First-principles data

Crystal & Symmetry & System & Method & Remark & Energy relative to the P$\bar{6}$2m phase [meV/atom] \\
\hline
SnAuSc & P6$_{3}$/mmc, #194 & - & HSE06 hybrid DFT & doubtful: it includes the strain energy of another functional's geometry & 60.27 \\
PdYMg & P6$_{3}$/mmc, #194 & - & PET-OMat-S (machine-learned potential) & - & 91.67 \\
dipotassium disulfide (KS) & P6$_{3}$/mmc, #194 & started as wurtzite & PET-OMat-S (machine-learned potential) & - & 646.6 \\
HfIrSn & Pnma & - & BLYP & doubtful: it includes the strain energy of another functional's geometry & 170.2 \\
InCa$_{2}$ & Cmc2$_{1}$, #36 & - & HSE06 hybrid DFT & doubtful: it includes the strain energy of another functional's geometry & 111.7 \\
LiNi5 & R32 & - & LAK & doubtful: it includes the strain energy of another functional's geometry & -12.45 \\
BaSb & C2/m, #12 & - & HSE06 hybrid DFT & doubtful: it includes the strain energy of another functional's geometry & 63.43 \\